First-principles data

compound; system; functional; remark; result
SiO2 on polar 4H-SiC surfaces; "O atom (bonded to 1 C at 1.26 Å and 1 Si at 1.77 Å with an angle of 132°; bonded to the added C; 1.9 Å into the amorphous SiO2 from the interface at the C face (000-1) of 4H-SiC) at interstitial C (charge +2; 1.9 Å into the amorphous SiO2 from the interface at the C face (000-1) of 4H-SiC) in a stack"; HSE06; one small model of the interface; ground-state O partial charge from intrinsic atomic orbitals -0.45 e
SiO2 glass; reaction Si-O + HF → Si-F + H-O of one molecule with one Si-O bond, single typical site: bond length 1.63 Å, Si under attack with 4 O neighbors, departing O with 2 Si neighbors and a bond angle of 126°; r2SCAN+rVV10; a learned potential made the glass; "zero-point energy correction to the pre-reaction complex energy (relative to the free gas and the empty glass) 0.07 eV; ZPE(products) − ZPE(free reactant molecule) − ZPE(empty glass) 0.11 eV"
amorphous In-Ga-Zn-O (In:Ga:Zn = 3:1:1); In atom (bonded to 6 O at 2.10 to 2.61 Å), quenched structure 3, no defects; r2SCAN with semicore states; "such values missed their lab check, which had only other elements; a learned potential made the glass; the sign means little, as η is near 1"; ¹¹⁵In quadrupolar coupling constant C_Q 163 MHz
mono-F-terminated Si(111), one F per top-layer Si; "etch step (*Si)2SiF2 + HF(g) → (*Si)SiF3 + *SiH (HF breaking the Si-Si back bond; once the site has reacted with 1 F2), lateral cell area of 1.15 nm²"; HSE06-D3(BJ)//r2SCAN+rVV10; "not checked against measurements; an adsorbed atom starts beneath the surface"; "adsorption energy E_ads prior to reaction, with negative values for exothermic adsorption -0.13 eV; product energy relative to the isolated reactants, at the most favourable site found -1.02 eV"
the reaction Co(iPr-dad)2(g) + 2 SiH2I2(g) → CoSi2(s) + 2 CH3CH(CH3)NCCHNC(CH3)CH3(g) + 4 H2(g) + 4 I(g); iPr-dad: 1,4-diisopropyl-1,4-diazabutadiene; ωB97M-V with measured sublimation enthalpies and rev-vdW-DF2's formation energy of the solid; this method missed its lab check; ΔHr at 298 K 8.54 eV
amorphous In-Ga-Zn-O (In:Ga:Zn = 2:1:2); "O atom (bonded to 3 In and 1 Ga; 2.63 Å from the defect) at an O vacancy holding two H (charge +2; as one H on metal and a hydroxyl; the missing O was bonded to 2 In and 2 Zn; nearest metals In at 2.2 Å, In at 2.6 Å, Zn at 2.7 Å, Zn at 3.0 Å and In at 3.8 Å)"; r2SCAN; "such values missed their lab check; a learned potential made the glass; the structure isn't a minimum in HSE06"; "oxygen-17 quadrupolar coupling C_Q 2.86 MHz; EFG tensor asymmetry 0.69"
electron-induced dipolar dissociation of gaseous WF5Cl into F⁻ and WF4Cl⁺; -; CCSD(T)//ωB97X-D3(BJ); "not checked against measurements; some of this molecule's thresholds have a large triples correction"; thermochemical reaction threshold ΔE(0 K) 10.19 eV
the reaction IrCl* + H* → Ir* + HCl* on Si-terminated IrSi(011) (axes b < a < c); -; rev-vdW-DF2; this method puts whole depositions too far uphill; ΔE of reaction with adsorbates at infinite separation 1.44 eV
oxygen at the symmetric [-111] tilt boundary Σ7 (321) of fcc rhodium; interstitial site, solute coverage 3.7 atoms/nm²; PBEsol + Landauer transport; "the same calculation in r2SCAN missed its lab check on pure metals' clean boundaries; the solute changed the boundary's structure; may not be converged"; "solute-induced increase in specific grain boundary resistance -0.067 fΩ m²; specific resistance 0.440 fΩ m²; mean electron reflection probability 50.2 %; Landauer conductance divided by cross-sectional area 1.142 ×10¹⁵ S/m²"
the gas-phase reaction TaCl4(OH) → TaCl4 + OH; -; ωB97M-V//PBE0-D3(BJ); not checked against measurements; "bond dissociation enthalpy, ΔH_298 411.7 kJ/mol; reaction Gibbs free energy at 298 K and 1 bar 365 kJ/mol; reaction Gibbs free energy at 500 K and 1 bar 335 kJ/mol; reaction Gibbs free energy at 700 K and 1 bar 305 kJ/mol"
MeSH adsorbed on Ru(0001), with a quarter layer of O in hcp hollows (2×2); coverage 0.99 per nm², intact; RPBE; -; shortest bond from adsorbate S to surface Ru 2.46 Å
homoepitaxial Mo adatom at a close-packed step of Mo(110), Sn solute atoms sitting in every other site of the step edge; -; RPBE; "the adatom is metastable, as it's lower once it enters or rearranges the surface; the added element's arrangement is assumed"; relative energy of the lower-edge step site (terrace = 0) -0.399 eV